With rev-vdW-DF2, we obtain for N(CH3)2* → CH3NCH2* + H* on the Al-terminated NiAl(100) surface (remark: not checked against measurements) a reaction energy (each species adsorbed separately) of -0.50 eV.

Calculations on the reaction Al(N(CH3)2)3* + ZrCpCl3* → Al(N(CH3)2)3Cl* + ZrCpCl2* on Al-terminated D023-ZrAl3(110) with optB88-vdW//rev-vdW-DF2 (remark: this method puts whole depositions too far uphill) yield a reaction energy (each species adsorbed separately) of -0.15 eV.

Calculations on the etch step *RuO3 + *F → RuO3F(g) (the Ru is an adatom, and takes F from the terrace) on Ru(10-10) with 4.4 F/nm² on the terrace (surface area of 0.92 nm² per cell) with r2SCAN+rVV10 (remark: not checked against measurements; its electronic state is in doubt; r2SCAN+rVV10's magnetism here may be an artefact) yield a reaction energy (to the adsorbed products, before desorption) of -0.27 eV.

Calculations on the reaction CN* → C* + N* on Al/Co-terminated CoAl(110) precovered with 4.4 N per nm² (in-plane cell area 0.91 nm²) with rev-vdW-DF2 (remark: not checked against measurements; the program warned about an electronic state; the layer rearranges into a higher form than its reference, and a lower one may exist) yield a reaction energy (each species adsorbed separately) of 0.98 eV.

Calculations on the surface reaction CH2OH_ads → CHOH_ads + H_ads on single-crystal Rh(100) with RPBE//rev-vdW-DF2 (remark: not checked against measurements) yield a reaction energy (each species adsorbed separately) of -0.35 eV.

Calculations on the surface reaction WO(C2H5)F3_ads → WO(C2H4)F3_ads + H_ads on single-crystal W(110) with r2SCAN+rVV10//rev-vdW-DF2 (remark: this method puts whole depositions too far uphill) yield a reaction energy (each species adsorbed separately) of -0.98 eV.

Calculations on the reaction HCOOH* → HCOO* + H* on Ir(111) precovered with 1.9 hfac per nm² (1.61 nm² cell, hfac: hexafluoroacetylacetonate) with r2SCAN+rVV10//rev-vdW-DF2 (remark: not checked against measurements) yield a reaction energy (each species adsorbed separately) of -0.75 eV.

With rev-vdW-DF2//r2SCAN+rVV10, we obtain for the etch step *OH + *OH → *O + H2O(g) (H2O forming from OH and a neighbouring OH; once the site has reacted with 2 HF) on bare β-Ga2O3(010) (1.37 nm² cell) (remark: not checked against measurements; the initial surface may have a lower form; the product is barely a minimum; the surface is metastable, as it has a lower form) a reaction energy (to the adsorbed products, before desorption) of 1.60 eV.

With rev-vdW-DF2//r2SCAN+rVV10, we obtain for the reaction O-H* + Sn(hmds)2 → O-Sn(hmds)* + SiMe3(NHSiMe3) (first ligand exchange; hmds = bis(trimethylsilyl)amido) on hydroxylated rutile SnO2(110) with 4.7 on-top OH and 4.7 bridging OH per square nanometre (A = 1.29 nm² per surface cell) (remark: not checked against measurements; other bonds change too; sensitive to the slab's thickness) a reaction energy (from the separated reactants to the separated products) of -0.77 eV, a reaction energy (from the separated reactants to the adsorbed products, before desorption) of -1.60 eV and a desorption energy of the gaseous product of 0.83 eV.

With rev-vdW-DF2, we obtain for Ru(PF3)4(a) → Ru(PF3)3(a) + PF3(a), RuAl(110), Al/Ru termination (remark: this method puts whole depositions too far uphill) a reaction energy (each species adsorbed separately) of -0.76 eV.

With RPBE//rev-vdW-DF2, we obtain for the formation of surface-bound ethylcyclopentadienyl and SiCl from adsorbed cyclo[C(CH2CH3)(SiCl)CHCHCHCH] on the mixed Co–Si termination of CoSi2(110) (remark: not checked against measurements) a reaction energy (each species adsorbed separately) of -0.55 eV.

Calculations on the reaction O-Si(SiCl3)Cl2* + H2O → O-SiCl2(OH)* + SiHCl3 (co-reactant's ligand exchange; following O-H* + Si2Cl6 → O-Si(SiCl3)Cl2* + HCl; the grafted Si is bonded to one O of the surface; SiCl3 = trichlorosilyl) on α-cristobalite SiO2(101) with a single-silanol surface concentration of 4.9 × 10¹⁴ cm⁻² (in-plane supercell area of 1.63 nm²) with HSE06-D3(BJ)//r2SCAN+rVV10 with a ωB97M-V cluster correction (remark: not checked against measurements; other bonds change too) yield a reaction energy (from the separated reactants to the separated products) of -0.92 eV, a reaction energy (from the separated reactants to the adsorbed products, before desorption) of -1.50 eV and a desorption energy of the gaseous product of 0.58 eV.

With RPBE//r2SCAN+rVV10, we obtain for the reaction O-H* + SiCl4 → O-SiCl3* + HCl (first ligand exchange) on hydroxylated bixbyite In2O3(111), with 3.4 bridging OH per nm² (1.78 nm² cell) (remark: not checked against measurements) a reaction energy (from the separated reactants to the separated products) of -0.30 eV, a reaction energy (from the separated reactants to the adsorbed products, before desorption) of -0.07 eV and a desorption energy of the gaseous product of -0.23 eV.

Calculations on the reaction Ni(iPr-dad)2* + O* → Ni(CH3CH(CH3)NCHCHNC(CH3)CH3)(iPr-dad)* + OH* on Ni(111) (iPr-dad: 1,4-diisopropyl-1,4-diazabutadiene) with rev-vdW-DF2 (remark: this method puts whole depositions too far uphill; close to its periodic image, so may depend on the cell's size) yield a reaction energy (each species adsorbed separately) of -0.63 eV.

With optB88-vdW//rev-vdW-DF2, we obtain for the reaction Al(N(CH3)2)3Cl* → Al(N(CH3)2)3* + Cl* on Al/Cu-terminated θ-CuAl2(101) (remark: this method puts whole depositions too far uphill; the surface itself rearranges) a reaction energy (each species adsorbed separately) of -0.01 eV.

With r2SCAN+rVV10, we obtain for the reaction SnH3* + H* → SnH2* + H2(g) (elimination from an adsorbed fragment; the group's H leaves with the other site's H) at the two atoms of one dimer (Ge-SnH3 and Ge-H) on otherwise H-covered Ge(001)-2×1 (2.56 nm² cell) (remark: not checked against measurements) a reaction energy (to the separated products, at the best site found) of 0.81 eV.

Calculations on the reaction C2H5* + H* → C2H6(g) (recombinative desorption) at two bonded surface atoms (In-C2H5 and N-H) on otherwise clean InN(10-10) (1.61 nm² cell) with rev-vdW-DF2//r2SCAN+rVV10 (remark: not checked against measurements) yield a reaction energy (to the separated products) of 1.48 eV, a reaction energy (to the adsorbed products, before desorption) of 1.21 eV and a desorption energy of the gaseous product of 0.28 eV.

With rev-vdW-DF2, we obtain for SiI2N(CH3)2(a) → N(CH3)2(a) + SiI2(a), Ti5Si3(0001), Si/Ti termination (remark: not checked against measurements; the program warned about an electronic state) a reaction energy (each species adsorbed separately) of -0.25 eV.

Calculations on the reaction CH3C(CH2)NH2* → CH2C(CH2)NH2* + H* on Ni/Si-terminated NiSi(010) (axes b < a < c) with optB88-vdW//rev-vdW-DF2 (remark: not checked against measurements) yield a reaction energy (each species adsorbed separately) of 0.24 eV.

Calculations on the reaction La-O + HCl → La-Cl + H-O of one molecule with one La-O bond in La2O3 in the amorphous state (average of 3 typical bonds) with PBE0-D3(BJ) on r2SCAN+rVV10 geometries (remark: the same calculation in r2SCAN+rVV10 missed its lab check on reaction energies; a learned potential made the glass; the search is unsure in glasses with a metal; at some sites the attacked bond doesn't fully break; at some sites it includes a lasting rearrangement of the glass) yield a reaction energy (from the free gas and the empty glass, negative if favourable) of -1.79 eV.

Calculations on the Mo3Si(110) surface reaction MoCl3* → MoCl2* + Cl* (Si-terminated slab, 17.7 at./nm² of preadsorbed Si) (in-plane cell area 1.35 nm²) with rev-vdW-DF2 (remark: this method puts whole depositions too far uphill; the surface itself rearranges; an adsorbed state may be short-lived; the search may have missed a lower arrangement of the layer) yield a reaction energy (each species adsorbed separately) of -0.70 eV.

With RPBE//rev-vdW-DF2, we obtain for the reaction Ti(NH3)CpCl3* → Ti(HCl)(NH2)CpCl2* on N/Ti-terminated TiN(100) (remark: this method puts whole depositions too far uphill) a reaction energy (each species adsorbed separately) of 1.54 eV.

With r2SCAN+rVV10, we obtain for the etch step (*Ge)(*Si)(*SiCl)GeCl + Cl(g) → (*Si)(*SiCl)GeCl2 + *Ge• (Cl• breaking the Ge-Ge back bond) on Si0.5Ge0.5(100) (2×1) reconstruction with one Cl on each atom of the dimers (at a site where one Ge atom starts bonded to Cl at 2.16, Si at 2.41, Si at 2.47, Ge at 2.44 Å, 1.22 nm² cell) (remark: not checked against measurements; its electronic state is in doubt; one random arrangement of the alloy; other bonds change too; without the halogen atom's spin-orbit coupling) a reaction energy (from the separated reactants to the product) of -1.31 eV.

Calculations on the reaction CH3* → CH2* + H* on Si-terminated tetragonal WSi2(112) precovered with 4.8 CH3 per nm² (in-plane cell area 1.24 nm²) with r2SCAN+rVV10//rev-vdW-DF2 (remark: not checked against measurements) yield a reaction energy (each species adsorbed separately) of -0.49 eV.